| compound | symmetry | theory | net moment [μB per atom] |
|---|---|---|---|
| Pt5In2Al intermetallic | Pbam | r²SCAN | 0.0 |
| MgMn6Sn6 intermetallic | P6/mmm | r²SCAN | 0.0 |